{"formula": "gas-phase reaction SnCl3(OiPr) → SnCl3(OH) + propene", "xc": "r2SCAN-D4//PBE0-D3(BJ)", "remark": "not checked against measurements", "reaction enthalpy at 298 K [kJ/mol]": 69.8}
{"formula": "interstitial-type H defect near the boundary of non-crystalline HfO₂ on non-crystalline InGaZn₄O₇", "case": "on the a-HfO₂ side, 5.8 Å from interface 2, bonds: 1 O at charge +1, 2 Hf at charge -1", "xc": "r²SCAN", "remark": "one site in one model; a metastable level in HSE06; the same calculation in HSE06 missed its lab check", "transition level above valence band of amorphous InGaZn4O7 (0/-1) [eV]": 1.27}
{"formula": "the reaction AlH3I* → AlH3* + I* on Cu(111)", "xc": "r2SCAN+rVV10//rev-vdW-DF2", "remark": "this method puts whole depositions too far uphill; a bond is so stretched that an adsorbate may be little more than its pieces", "reaction energy (each species adsorbed separately) [eV]": -0.18}
{"formula": "4H-silicon carbide", "case": "zirconium on the carbon site (ZrC), 2a site, CN = 4 (Si), d_avg = 1.89 Å", "xc": "HSE06", "remark": "a charge may not be stable", "highest stable charge [e]": 4}
{"formula": "F-43m InAs containing 2.8×10²⁰ cm⁻³ of Be_In defects (1.56% of In sites)", "case": "regular array of uncharged dopant atoms, r2SCAN+rVV10-optimized cell of the undoped host, spin-orbit effects omitted", "xc": "LAK on r2SCAN geometries", "remark": "the same calculation in HSE06 missed its lab check", "computed change in the band gap on doping (between the host-like band edges) [eV]": 0.007}
{"formula": "gaseous InF2Cl", "case": "name: chlorodifluoroindium", "xc": "ωB97X-D3(BJ)", "Hirshfeld charge on the In atom [e]": 0.87, "Hirshfeld charge on each F atom [e]": -0.34, "Hirshfeld charge on the Cl atom [e]": -0.20}
{"formula": "amorphous InGaZnO₄ generated with a cooling rate of 270 K/ps", "case": "O atom (bonded to 1 In, 1 Ga and 2 Zn; 2.56 Å from the defect) at an O vacancy (charge +2; the missing O was bonded to 1 In and 2 Zn; nearest metals Zn at 1.9 Å, Zn at 2.3 Å, In at 2.4 Å, Zn at 3.3 Å and In at 3.3 Å)", "xc": "r²SCAN", "remark": "such values missed their lab check; a learned potential made the glass", "quadrupole coupling C_Q of ¹⁷O [MHz]": 3.47, "field-gradient asymmetry η": 0.71}
{"formula": "orthorhombic In₂IrLa", "sg": "Cmcm", "case": "at the r2SCAN equilibrium geometry, lattice constants ordered a < c < b", "xc": "r2SCAN + spin-orbit coupling + Boltzmann transport with a constant mean free path", "remark": "not checked against measurements", "transverse orbital magnetoresistance Δρ/ρ (averaged over three axes, with field times mean free path at 100 T nm) [%]": 1.7, "transverse orbital magnetoresistance Δρ/ρ (averaged over three axes, with field times mean free path at 1000 T nm) [%]": 43, "longitudinal orbital magnetoresistance Δρ/ρ (averaged over three axes, with field times mean free path at 100 T nm) [%]": 0.49, "longitudinal orbital magnetoresistance Δρ/ρ (averaged over three axes, with field times mean free path at 1000 T nm) [%]": 15}
{"formula": "gas-phase abstraction from AlH(CH₃)₂ by CH₃ to form Al(CH₃)₂ and CH₄", "xc": "r2SCAN-D4//ωB97X-D3(BJ)", "remark": "the same calculation in ωB97M-V missed its lab check on activation energies", "activation enthalpy at 298 K (from separated reactants, doublet path) [kJ/mol]": -6.7}
{"formula": "amorphous In-Zn oxide (In:Zn = 1:5)", "case": "In atom (neighbours O at 2.10, 2.10, 2.11, 2.14 and 2.16 Å; nearest metal Zn at 2.94 Å; 4.99 Å from the defect) at an O vacancy (charge +1; the missing O was bonded to 2 In and 2 Zn; nearest metals In at 2.0 Å, Zn at 2.1 Å, In at 2.5 Å, Zn at 2.6 Å and Zn at 3.4 Å)", "xc": "HSE06 on r2SCAN geometries", "remark": "not checked against measurements; a learned potential made the glass; it may ionize in a larger cell; this method's Ga and In couplings were 30 to 70% too small in two measured radicals; the isotropic part lacks core polarization; this form is never the stable one in HSE06", "isotropic ¹¹⁵In hyperfine coupling [MHz]": 135, "principal ¹¹⁵In hyperfine value (smallest in size) [MHz]": 130, "principal ¹¹⁵In hyperfine value (middle in size) [MHz]": 131, "principal ¹¹⁵In hyperfine value (largest in size) [MHz]": 145}
{"formula": "monoclinic hafnium dioxide", "case": "rhenium on the hafnium site (ReHf), total magnetic moment 2 μB for q = +1 and 3 μB for q = 0", "xc": "DD-r2SCAN", "transition level above valence band (+1/0) [eV]": 3.26, "transition level below conduction band (+1/0) [eV]": 3.32}
{"formula": "gas-phase reaction ZrI(NMe2)3 → Zr(NMe2)3 + I", "xc": "PBE0-D3(BJ)", "remark": "not checked against measurements", "bond dissociation enthalpy at 298 K [kJ/mol]": 384.4, "reaction entropy at 298 K and 1 bar [J/(mol K)]": 138}
{"formula": "pristine Pt(111)", "case": "aniline adsorbed, 1.07 nm² supercell", "xc": "RPBE//r2SCAN+rVV10", "remark": "not checked against measurements; its electronic state is in doubt", "molecular adsorption energy (negative if bound) [eV]": -0.18}
{"formula": "an isolated pair of neutral Co and Ag atoms", "case": "lowest electronic state found, classical scattering by the repulsive part of the potential, by centre-of-mass energy", "xc": "scalar-relativistic CCSD(T)", "remark": "not checked against measurements; less sure, as one determinant describes the pair poorly", "momentum-transfer cross section (at 100 eV) [Å²]": 4.13, "momentum-transfer cross section (at 300 eV) [Å²]": 2.56, "momentum-transfer cross section (at 1000 eV) [Å²]": 1.40, "momentum-transfer cross section (at 3000 eV) [Å²]": 0.766}
{"formula": "C11b WSi₂ with Sb substituted on Si sites at the (114)[11̄0] symmetric tilt grain boundary", "case": "segregation site: most compressed Si, boundary area per solute atom = 0.82 nm²", "xc": "r²SCAN", "remark": "not checked against measurements", "segregation energy from a substitutional site in bulk WSi2 (negative if bound) [eV]": 0.26}
{"formula": "dissociative attachment process e + HfHF₃ → H⁻ + HfF₃ in the gas phase", "xc": "ωB97M-V//ωB97X-D3(BJ)", "remark": "not checked against measurements", "thermochemical threshold energy at 0 K [eV]": 2.69}